Simulation summary

DFT (r2SCAN) predicts that oxygen vacancy with incorporated nitrogen near the interface between amorphous Al2O3 and the amorphous InGaZnO4 beneath it (5.1 Å into the a-Al2O3 from interface 2) (remark: one site in one model; a metastable level in HSE06; includes a wider rearrangement of the stack; an unsure charge correction; the same calculation in HSE06 missed its lab check) has a trap energy E_T − E_V for the +4/+3 transition, with respect to the a-InGaZnO4 valence band of 1.01 eV. DFT (r2SCAN) predicts that Sn substituting for Ga, with H added, near the a-SiO2/a-InGaZnO4 interface (0.2 Å into the a-InGaZnO4 from interface 1) (remark: one site in one model; one charge is only metastable; the glass itself may hold the carrier; the same calculation in HSE06 missed its lab check) has a trap energy E_T − E_V for the +2/0 transition, with respect to the a-InGaZnO4 valence band of 2.30 eV. TASK gives O interstitial near the amorphous HfO2/amorphous InGaZnO4 interface (0.5 Å into the amorphous HfO2 from interface 1, bonded to 1 O + 1 Zn at charge +2, bonded to 1 Hf + 1 In + 1 Zn at charge -2) (remark: one site in one model; one charge is only metastable; the glass itself may hold the carrier; a broken-symmetry spin state; its depth differs with its charge; the same calculation in HSE06 missed its lab check) a trap energy E_T − E_V for the +2/+1 transition, with respect to the a-InGaZnO4 valence band of -0.22 eV.